Simulation summary

We ran HSE06@PBE on Mg2CdZn2O5 in R3m and found that its theoretical widest gap near the Fermi level is 2.301 eV and its theoretical gap between filled and empty levels is 2.301 eV.
We ran LDA on Cl substituting for O in rock-salt SrO in Fm-3m (1 in 16) (remark: doubtful: the moment doesn't fit the electron count, so bands are partly filled on this k-mesh) and found that its theoretical widest gap near the Fermi level is 2.925 eV and its theoretical gap between filled and empty levels is 0.000 eV. In the lab, undoped SrO (Fm-3m) shows a band gap of 5.8 eV.
When the point defect C_N in Mg4TiN4 (magnesium titanium nitride) in P-43m (25% C doping) is calculated with PBE, the theoretical widest gap near the Fermi level is 1.123 eV and the theoretical gap between filled and empty levels is 0.000 eV.
We ran optB88-vdW on the point defect As_i^× in As1 Ca2 H1 in P4/mmm (32 atoms/cell) (remark: doubtful: the moment doesn't fit the electron count, so bands are partly filled on this k-mesh) and found that its theoretical widest gap near the Fermi level is 0.321 eV and its theoretical gap between filled and empty levels is 0.000 eV.
When Ge3SSeTe in Cm is calculated with PBE, the theoretical widest gap near the Fermi level is 0.366 eV and the theoretical gap between filled and empty levels is 0.366 eV.
When the point defect P_As^× (site 3 of 6) in Al7 As6 P1 in R3m (56 atoms/cell) is calculated with PBE, the theoretical widest gap near the Fermi level is 1.438 eV and the theoretical gap between filled and empty levels is 1.438 eV.
We ran LDA on the point defect Zr_Ti in TiSnO4 (titanium tin oxide) in Cmmm (on 1 of 4 sublattice sites) and found that its theoretical widest gap near the Fermi level is 1.694 eV and its theoretical gap between filled and empty levels is 1.694 eV.
We ran HSE06@PBE on the point defect V_O^× (site 3 of 3) in Li2AgAl3O6 (lithium silver aluminum oxide) in C2/m (36 atoms/cell) and found that its theoretical widest gap near the Fermi level is 2.265 eV and its theoretical gap between filled and empty levels is 2.265 eV.
We ran HSE06@PBE on the point defect O_i^× in ordered BeSe0.75S0.25 in P-43m (64 atoms/cell) and found that its theoretical widest gap near the Fermi level is 3.279 eV and its theoretical gap between filled and empty levels is 3.279 eV.
We ran PBE on ordered W0.75Mo0.25Te2 in P-6m2 and found that its theoretical widest gap near the Fermi level is 0.740 eV and its theoretical gap between filled and empty levels is 0.740 eV.
When the point defect V_O^× (site 4 of 4) in Mg5ZnO6 (magnesium zinc oxide) in Cmmm (24 atoms/cell) is calculated with PBE0, the theoretical widest gap near the Fermi level is 3.365 eV and the theoretical gap between filled and empty levels is 3.365 eV.
We ran HSE06@PBE on the point defect As_Se in Na2MgSe2 (sodium magnesium selenide) in Ibam (on 1 of 12 sublattice sites) and found that its theoretical widest gap near the Fermi level is 1.322 eV, its theoretical gap between filled and empty levels is 0.987 eV, its net spin moment of the cell is 1 μB and its largest spin moment on one atom is 0.252 μB.
When the point defect V_Sn^× (site 1 of 2) in Sn3ZnO4 (tin zinc oxide) in Pmm2 (32 atoms/cell) is calculated with PBEsol+D3, the theoretical widest gap near the Fermi level is 0.736 eV and the theoretical gap between filled and empty levels is 0.000 eV.
When CdAs2O6 (cadmium metaarsenate) in P-31m is calculated with HSE06, the theoretical widest gap near the Fermi level is 3.951 eV and the theoretical gap between filled and empty levels is 3.951 eV.
We ran PBE on the point defect F_O (next to 3 Mg and 3 Zn) in ordered Mg0.5Zn0.5O in R-3m (on 1 of 16 sublattice sites) and found that its theoretical widest gap near the Fermi level is 1.649 eV and its theoretical gap between filled and empty levels is 0.000 eV. Experimentally, Mg0.5Zn0.5O (alloy) has a band gap of 4.5 eV (film, metastable solid solution).
We ran PBE on a neutral Hf-on-Zr antisite in HfTiZr2O8 in P-42m (24-atom cell) and found that its theoretical widest gap near the Fermi level is 3.341 eV and its theoretical gap between filled and empty levels is 3.341 eV.